{"formula": "monoclinic Al1 Ga1 In4 P6", "sg": "Cm", "case": "uniaxial strain ε = +3% along [100]", "xc": "HSE06", "calculated bandgap energy [eV]": 1.80}
{"formula": "cubic Fe4 P1", "sg": "P-43m", "measured": "Fe4 P1 (amorphous): density = 7.13 g/cm³", "xc": "PBE", "crystal density [g/cm³]": 6.123, "mean nearest-neighbor separation [Å]": 2.107, "lattice parameter along the a axis [Å]": 4.101, "P-site bond length averaged over the 4 nearest neighbours [Å]": 2.107}
{"formula": "tetragonal Al1 Ca2 O6 Ta1", "sg": "I4/m", "case": "pressurized to 16 GPa", "xc": "RPBE", "remark": "doubtful", "directional harmonic mean hole mass ⟨1/mh*⟩⁻¹ [mₑ]": 2.093}
{"formula": "orthorhombic Al1 B2 Re2", "sg": "Cmmm", "xc": "SCAN", "average DOS within approximately ±0.2 eV of the Fermi level [states/eV per atom]": 0.269}
{"formula": "MgNi2B2O6", "sg": "Pnnm", "xc": "r2SCAN", "highest spin magnetic moment among all atomic sites [Bohr magnetons]": 1.700}
{"formula": "trigonal Mo1 N2 Zr1", "sg": "P-3m1", "xc": "PET-OMAD-S (machine-learned potential)", "ΔEf [eV atom⁻¹]": -1.02}
{"formula": "monoclinic Ge1 Sb2 Se4 Sn1 Te1", "sg": "Cm", "xc": "revTPSS", "remark": "doubtful: the gap is so narrow that the bands may be crossed or inverted", "calculated bandgap energy [eV]": 0.08}
{"formula": "orthorhombic tridymite (silicon dioxide)", "sg": "C2221", "case": "-1.2% (001) biaxial strain", "measured": "unstrained SiO2 (phase not stated): band gap = 9.0 eV (300 K)", "xc": "HSE06@PBE", "calculated bandgap energy [eV]": 7.37}